Calculated properties

## gas-phase dissociative ionization e⁻ + SiMe2Ph → SiMePh + CH3⁺ + 2 e⁻
PBE0-D3(BJ)//ωB97X-D3(BJ) results
remark: not checked against measurements
thermochemical threshold energy at 0 K: 12.79 eV

## the gas-phase dissociative electron attachment e⁻ + NbCl4(NCO) → NbCl4⁻ + NCO
PBE0-D3(BJ)//ωB97X-D3(BJ) results
remark: not checked against measurements
thermochemical threshold energy at 0 K: 0.63 eV

## gas-phase dissociative ionization e⁻ + AlMe2(NSi2H6) → AlMe2⁺ + NSi2H6 + 2 e⁻
r2SCAN-D4//ωB97X-D3(BJ) results
remark: not checked against measurements
thermochemical threshold energy at 0 K: 10.93 eV

## dissociative attachment (e + SrS → Sr + S⁻, gas phase)
B2GP-PLYP-D3(BJ)//ωB97X-D3(BJ) results
remark: not checked against measurements
thermochemical threshold energy at 0 K: 1.50 eV

## gas-phase dissociative ionization e⁻ + BMe2(OtBu) → BMe(OtBu) + CH3⁺ + 2 e⁻
r2SCAN-D4//ωB97X-D3(BJ) results
remark: not checked against measurements
thermochemical threshold energy at 0 K: 14.03 eV

## the gas-phase dissociative electron attachment e⁻ + WCl3(NH2) → WCl2(NH2)⁻ + Cl
ωB97M-V//ωB97X-D3(BJ) results
remark: not checked against measurements; a ground state's spin is unsure
thermochemical threshold energy at 0 K: 2.74 eV

## electron-attachment-induced cleavage of vapor-phase (CF3)2CHOH into neutral CF3CH(O)CF3 and the atomic hydrogen anion, parent molecule: hexafluoroisopropanol
ωB97M-V//ωB97X-D3(BJ) results
remark: not checked against measurements
thermochemical threshold energy at 0 K: 3.86 eV

## gas-phase ion-pair dissociation e⁻ + AsO2Cl → AsOCl⁺ + O⁻ + e⁻
B2GP-PLYP-D3(BJ)//ωB97X-D3(BJ) results
remark: not checked against measurements
thermochemical threshold energy at 0 K: 12.26 eV

## gas-phase dissociative ionization e⁻ + TeEtCl → TeEt + Cl⁺ + 2 e⁻
B2GP-PLYP-D3(BJ)//ωB97X-D3(BJ) results
remark: not checked against measurements
thermochemical threshold energy at 0 K: 15.49 eV

## gas-phase ion-pair formation e⁻ + MoCp2Br → MoCpBr⁺ + Cp⁻ + e⁻
B2GP-PLYP-D3(BJ)//ωB97X-D3(BJ) results
remark: not checked against measurements
thermochemical threshold energy at 0 K: 8.63 eV

## gas-phase EI fragmentation pathway CHClBr2 + e⁻ → CHBr2 + Cl⁺ + 2e⁻
B2GP-PLYP-D3(BJ)//ωB97X-D3(BJ) results
remark: this method's mean absolute error is over its lab check's limit
thermochemical threshold energy at 0 K: 15.99 eV

## gas-phase dissociative ionization e⁻ + SiMe3(NEt2) → SiMe3⁺ + NEt2 + 2 e⁻
ωB97M-V//ωB97X-D3(BJ) results
remark: not checked against measurements
thermochemical threshold energy at 0 K: 10.15 eV